DFT results

Task: estimate the r2SCAN-D4//ωB97X-D3(BJ) result for gaseous MoHCl2⁺ (triplet, cation of: dichlorohydridomolybdenum) (remark: the singlet is spin-contaminated, so the true gap is probably about twice this).
Answer: electronic energy of the singlet relative to the triplet 0.26 eV

Task: estimate the r2SCAN+rVV10 result for Pt_5 cluster on uncovered β-Mo2N(001) (lowest-energy isomer identified, without surface reaction) (remark: this method missed its lab check; the slab's magnetism may be an artefact; a cluster changed between flat and heaped in this method).
Answer: binding energy per atom against isolated adatoms (positive if bound) 0.03 eV, energy per atom relative to the bulk metal -0.05 eV and binding energy per atom against free atoms (positive if bound) 6.16 eV

Q: What does transition-state theory on HSE06-D3(BJ)//r2SCAN+rVV10 give for the reaction SiH2* → SiH* + H* (decomposition of an adsorbed fragment; the group's H moves to a surface Si atom that is two bonds from its site) bridging the two atoms of one dimer (Si and Si) on Si(001)-(2×1), otherwise clean, 1 subsurface P atom under the site (in-plane supercell area 2.36 nm²) (remark: r2SCAN+rVV10 missed its lab check on barriers)?
A: The log10 of the rate constant of crossing the barrier in s⁻¹ (400 °C) is 7.3, the log10 of the rate constant of crossing the barrier in s⁻¹ (600 °C) is 8.6, the log10 of the rate constant of crossing the barrier in s⁻¹ (800 °C) is 9.4 and the log10 of the rate constant of crossing the barrier in s⁻¹ (1000 °C) is 10.0.

Task: estimate the r2SCAN+rVV10 result for rs-MgO (16-f.u. supercell, 6 Mg replaced with Be) (one SQS supercell relaxed to zero stress, P1 symmetry) (remark: not checked against measurements; the rock-salt cell is probably only metastable; the rock-salt cell is far from its ideal form).
Answer: share of O in the valence band edge 0.96, share of O in the conduction band edge 0.54, share of Mg in the conduction band edge 0.30 and share of Be in the conduction band edge 0.16

Q: What does harmonic transition-state theory on rev-vdW-DF2 give for CHCHCHCHC(a) → CHCCHCHC(a) + H(a) on the Ni(111) facet (remark: this method missed its lab check on barriers)?
A: The log10 of the forward rate constant in s⁻¹ (200 °C) is 6.7, the log10 of the forward rate constant in s⁻¹ (300 °C) is 7.9, the log10 of the forward rate constant in s⁻¹ (400 °C) is 8.8 and the log10 of the backward rate constant in s⁻¹ (300 °C, per site at unit coverages) is 4.3.

Q: What does LAK on r2SCAN geometries give for a Ga atom (bonded to 4 O at 1.82 to 1.87 Å) (the lower in coupling of 2 such) in InGaZnO4 (amorphous, low density, 5.24 g/cm³) (defect-free quenched configuration #6) (remark: such values missed their lab check; a learned potential made the glass)?
A: The quadrupole coupling C_Q of ⁷¹Ga is 12.6 MHz.

Q: What does RPBE//rev-vdW-DF2 give for *SiBr2N(CH3)2 → *SiBrN(CH3)2 + *Br on NbSi2(10-12) (Si-terminated) (remark: not checked against measurements)?
A: The reaction energy (each species adsorbed separately) is -0.36 eV.

Task: estimate the HSE06 hybrid DFT result for a Cu dopant on a Si site (Cu_{Si}) in zinc-blende Si0.5Ge0.5 (an ordered alloy, charge 0, spin 1/2, about Cs symmetry, nucleus: Si with 4 Ge at 2.40 Å, 6.07 Å from the atom with the most spin) (remark: not the lowest state that a search found; not HSE06's ground state; probably depends on the cell's size; a mean over unlike nuclei or directions; sensitive to the k-mesh; the isotropic part lacks core polarization).
Answer: isotropic ²⁹Si hyperfine coupling a -5.61 MHz and axial ²⁹Si hyperfine coupling b (A∥ = a + 2b) -2.13 MHz

Q: What does scalar-relativistic r2SCAN give for an isolated pair of neutral Rb and Lu atoms (lowest electronic state found)?
A: The energy of the next electron configuration found above the lowest (0.4 Å apart) is 0.32 eV, the energy of the next electron configuration found above the lowest (0.45 Å apart) is 0.47 eV, the energy of the next electron configuration found above the lowest (0.5 Å apart) is 0.08 eV, the energy of the next electron configuration found above the lowest (0.6 Å apart) is 0.58 eV, the energy of the next electron configuration found above the lowest (0.7 Å apart) is 0.50 eV and the energy of the next electron configuration found above the lowest (0.8 Å apart) is 0.85 eV.

Q: What does binary-encounter-Bethe (BEB) theory on Hartree-Fock orbitals with an ωB97M-V threshold give for gaseous TeHPh (name: hydrido(phenyl)tellurium) (remark: not checked against measurements)?
A: The total electron-impact ionization cross section at 10 eV is 0.805 Å², the total electron-impact ionization cross section at 12 eV is 2.21 Å², the total electron-impact ionization cross section at 15 eV is 4.51 Å², the total electron-impact ionization cross section at 20 eV is 8.35 Å², the total electron-impact ionization cross section at 30 eV is 13.6 Å² and the total electron-impact ionization cross section at 50 eV is 17.5 Å².

Q: What does optB88-vdW//r2SCAN+rVV10 give for the reaction [C2H3O2]* + Mo(C6H6)2 → [C2H3O2]Mo(C6H6)* + C6H6 at a full inhibitor layer of acetic acid (bound by AcOH → C2H3O2* + ½ H2; 5.6 per nm²), less one molecule per cell, on bare (100) face of TiN (in-plane cell area 1.78 nm²) (remark: not checked against measurements; a structure isn't fully relaxed; its electronic state is in doubt)?
A: The reaction energy (from the separated reactants to the adsorbed products) is -1.33 eV.

Q: What does ωB97X-D3(BJ) give for gaseous Ga(NCO)⁻ (doublet, anion of: (isocyanato)gallium)?
A: The Hirshfeld charge on the Ga atom is -0.39 e, the Hirshfeld charge on the isocyanato ligand is -0.61 e, the Hirshfeld spin population on the Ga atom is 0.91 and the Hirshfeld spin population on the isocyanato ligand is 0.09.

Task: estimate the RPBE on r2SCAN+rVV10 geometries result for a short-circuited metal-ferroelectric-metal capacitor with (001)-oriented Pca21 HfO2 and CoAl(110) electrodes (8 cation monolayers, single-domain state, abrupt contacts to CsCl-type CoAl strained onto the film, P defined relative to centrosymmetric cubic fluorite) (remark: not checked against measurements; the electrode is strained by up to 7.3%).
Answer: out-of-plane electric field in the film (negative if it opposes the polarization) 5.0 MV/cm

Q: What does r2SCAN meta-GGA give for a Sn dopant on an Al site (Sn_{Al}) in alpha-aluminium oxide (space group R-3c) (most stable geometry for each charge state) (remark: not checked against measurements)?
A: The lowest principal value of the elastic dipole (positive if it expands the crystal) (charge -1, Fermi level at the valence band top) is 12.8 eV, the middle principal value of the elastic dipole (positive if it expands the crystal) (charge -1, Fermi level at the valence band top) is 35.0 eV and the highest principal value of the elastic dipole (positive if it expands the crystal) (charge -1, Fermi level at the valence band top) is 35.0 eV.

Task: estimate the r2SCAN on r2SCAN+rVV10 geometries result for an I atom (bonded to Hf, and to Ir of the surface; one of 3 alike) of intact adsorbed HfI4 on clean Ir(111) surface (adsorption density 0.98 nm⁻²) (remark: partly dissociated, with a bond stretched by over 18%; at best metastable, as a reacted form is lower).
Answer: Bader charge of I (ground state) -0.37 e, Bader charge of I (with the core hole, counting its charge) 0.03 e, adsorbate's gain of Bader electrons with the core hole (which overstates the charge transfer) 0.76 and range of the initial-state I 3d5/2 shifts over the like atoms (highest less lowest) 0.18 eV

Task: estimate the r2SCAN+rVV10 result for the etch step HCl(g) → Cl (on 3 Ag) + H (on 3 Ag) (HCl breaking its H-Cl bond) on bare Ag(111) (1.15 nm² cell).
Answer: Cl-H distance at the transition state (a bond that the reaction breaks) 1.70 Å and lower bound on the transition state's imaginary frequency 984 cm-1

Task: estimate the B3LYP-D4/C-PCM with no outer waters result for [Pt(C3H2O4)(H2O)2]⁰(aq) (square planar, singlet, ligand bound by 2 carboxyl O; ligand, in any protonation state: malonate) (remark: a structure keeps a stray imaginary mode).
Answer: bond length from Pt to the ligand's carboxyl O 1.994 Å and bond length from Pt to water 2.079 Å

Task: estimate the rev-vdW-DF2 result for CHOH adspecies on the Si termination of CoSi2(111).
Answer: shortest bond from adsorbate C to surface Si 1.89 Å, shortest bond from adsorbate C to surface Co 2.13 Å, C-H bond length within the adsorbate 1.10 Å, C-O bond length within the adsorbate 1.37 Å and O-H bond length within the adsorbate 0.98 Å

Task: estimate the HSE06 on r2SCAN+rVV10 geometries result for polar orthorhombic (Pca2_1) Hf0.5Zr0.5O2, Ga on 3.12% of cation sites, Sc on 3.12% of cation sites, compensating O vacancies on 1.56% of O sites (stress-free, one SQS (Hf15Zr15GaScO63), homogeneous switching, polar layers become spacers and spacers become polar) (remark: not checked against measurements; the band's highest image may be no saddle; may be too low, as this method's own top may lie elsewhere; another path to the same state is lower).
Answer: switching barrier 39.0 meV per formula unit

Task: estimate the r2SCAN+rVV10 result for a wurtzite Al0.67Sc0.33N(0001) film sandwiched between two Pt(111) electrodes under short-circuit boundary conditions (8 cation planes thick, ordered alloy with zigzag chains of the rarer cation, fcc Pt strained to fit the film, single domain, with 1 N added for each outermost cation at its top interface, polarized away from the top interface, at the interface that the polarization points toward) (remark: not checked against measurements; an interface reacted).
Answer: areal density of contacts from the film's Al to the electrode's Pt 10.9 per nm², shortest length of contacts from the film's Al to the electrode's Pt 2.53 Å, mean length of contacts from the film's Al to the electrode's Pt 2.71 Å, areal density of contacts from the film's Sc to the electrode's Pt 14.5 per nm², shortest length of contacts from the film's Sc to the electrode's Pt 2.70 Å and mean length of contacts from the film's Sc to the electrode's Pt 3.14 Å

Task: estimate the B2GP-PLYP-D3(BJ)//ωB97X-D3(BJ) result for electron-attachment-induced C2H4 loss from gas-phase NiCl2(C2H4) giving NiCl2⁻ (remark: not checked against measurements).
Answer: thermochemical threshold energy at 0 K -2.82 eV

Q: What does LAK + a wind-force scattering model give for the jump of one solute Ti atom into a neighboring Ta vacancy in cubic tantalum metal (Ta) (space group Im-3m) (d = 2.86 Å, Δ(x, y, z) = (0.5, 0.5, 0.5) in fractional coordinates) (remark: the same calculation in r2SCAN missed its lab check; its sign is often wrong in transition metals)?
A: The electron-wind coefficient K, the wind's effective charge times the resistivity (negative if pushed along the electron flow) (current along the jump) is 32 μΩ cm.

Q: What does ωB97M-V//r2SCAN+rVV10 give for the reaction [C5H6N]* + Ru(tmm)(CO)3 → [C5H6N]Ru(tmm)(CO)2* + CO (Ru(tmm)(CO)3 = tricarbonyl(trimethylenemethane)ruthenium) at a full inhibitor layer of pyridine (bound by pyridine + H* → C5H6N*; 1.4 per nm²) on amorphous TiO2 surface bearing 4.1 OH groups per nm² (in-plane cell area 1.46 nm²) (remark: not checked against measurements; from a constrained structure, not a true saddle; one patch of a glass that a learned potential made; the reference layer relaxed to a lower form)?
A: The transition-state energy (relative to the separated reactants) is 1.63 eV and the activation barrier (from the adsorbed state) is 2.42 eV.

Q: What does transition-state theory on optB88-vdW//r2SCAN+rVV10 give for the reaction SiMe2(tBu)(NMe2) → C8H20NSi* + H* (by C-H scission; SiMe2(tBu)(NMe2) = (tert-butyl)(dimethylamino)dimethylsilane) on clean Ru(0001) surface (in-plane cell area 1.01 nm², pressure of the gas 10 Pa) (remark: r2SCAN+rVV10 missed its lab check on sticking probabilities; assumes that the H is carried off)?
A: The log10 of the net rate per site in s⁻¹, ignoring competing reactions (150 °C) is 4.2, the log10 of the net rate per site in s⁻¹, ignoring competing reactions (250 °C) is 3.1, the log10 of the net rate per site in s⁻¹, ignoring competing reactions (350 °C) is 2.2 and the log10 of the net rate per site in s⁻¹, ignoring competing reactions (450 °C) is 1.5.

Task: estimate the r2SCAN+rVV10 result for wurtzite AlN with Li on 4.17% of the cation sites and Ta on 4.17% of the cation sites (stress-free, one quasi-random Al44Li2Ta2N48 cell) (remark: not checked against measurements).
Answer: lattice constant a 3.128 Å and lattice constant c 4.975 Å

Task: estimate the r2SCAN meta-GGA result for Ti on Si's site at the C core of the Frank partial of vacancy type in hexagonal silicon carbide (SiC) (space group P6_3mc) (4H polytype, b = 1/4[0001], ξ along ⟨11-20⟩, faulted (0001) plane, lowest-energy core among those searched, 12.3 Å line length per defect) (remark: this method missed its lab check in Si).
Answer: binding energy to the dislocation (positive if they attract, Fermi level 0.57 eV above the valence band) 1.79 eV and binding energy to the dislocation (positive if they attract, Fermi level 1.74 eV above the valence band) 1.79 eV

Task: estimate the LAK + Boltzmann transport with a constant relaxation time result for hexagonal Ca5Pb3 (space group P6_3/mcm) (r2SCAN-relaxed structure) (remark: the same calculation in r2SCAN missed its lab check on Hall coefficients for a constant mean free path; so anisotropic that a polycrystal's value can lie far from the mean).
Answer: ordinary weak-field Hall coefficient at 295 K (negative if electron-like) (field along a) -2.75 ×10⁻¹⁰ m³/C, ordinary weak-field Hall coefficient at 295 K (negative if electron-like) (field along c) -23.9 ×10⁻¹⁰ m³/C and ordinary weak-field Hall coefficient at 295 K (negative if electron-like) (averaged over directions) -9.81 ×10⁻¹⁰ m³/C

Q: What does harmonic transition-state theory on optB88-vdW//rev-vdW-DF2 give for the reaction Mo(CO)4* → Mo(CO)3* + CO* on Si-terminated Mo5Si3(110) (remark: the same calculation in rev-vdW-DF2 missed its lab check on barriers)?
A: The log10 of the forward rate constant in s⁻¹ (200 °C) is 11.6, the log10 of the forward rate constant in s⁻¹ (300 °C) is 11.9, the log10 of the forward rate constant in s⁻¹ (400 °C) is 12.0 and the log10 of the backward rate constant in s⁻¹ (300 °C, per site at unit coverages) is 7.4.

Task: estimate the r2SCAN + T-matrix and Boltzmann transport result for a Sb dopant on a Mg site (Sb_{Mg}) in rock-salt magnesia (+1 charge state, excluding phonon scattering by free carriers) (remark: this method missed its lab check on dopants that give free carriers; the defect's scattering is probably a little low).
Answer: threshold defect concentration (lowering the lattice thermal conductivity at 300 K by 10%) 1.7e+19 cm⁻³ and threshold defect concentration (lowering the lattice thermal conductivity at 300 K by 50%) 2.5e+20 cm⁻³

Q: What does r2SCAN meta-GGA give for an In atom (bonded to 5 O; 3.29 Å from the defect) at an O vacancy (charge 0; the missing O was bonded to 3 In and 1 Zn; nearest metals In at 1.8 Å, Zn at 2.4 Å, In at 2.6 Å, In at 2.7 Å and In at 3.0 Å) in amorphous In-Zn oxide (In:Zn = 5:1) (remark: such values missed their lab check, which had only other elements; a learned potential made the glass; it may ionize in a larger cell)?
A: The quadrupole coupling C_Q of ¹¹⁵In is 202 MHz and the field-gradient asymmetry η is 0.79.

Task: estimate the B3LYP-D4/C-PCM result for the intermediate in the aqueous cleavage of the Si-O bond of Si(OSiH3)(CH3)2-OSiH3 (a cluster model of a low-k organosilicate) by HF (3 further explicit waters, etchant at 1 mol/L, associative path; at this point: adduct).
Answer: Si-O distance (bond to the leaving group) 1.713 Å, Si-F distance (new bond) 1.783 Å and angle between the new bond and the bond to the leaving group 87 degrees

Task: estimate the scalar-relativistic Hartree-Fock result for the Br–Ir pair (neutral atoms, isolated) (lowest state found, impact parameter b = 0, vs. Ecm) (remark: not checked against measurements; lacks spin-orbit coupling, which matters here).
Answer: distance of closest approach (at 1 eV) 1.946 Å, distance of closest approach (at 3 eV) 1.842 Å, distance of closest approach (at 10 eV) 1.651 Å, distance of closest approach (at 30 eV) 1.431 Å and distance of closest approach (at 100 eV) 1.170 Å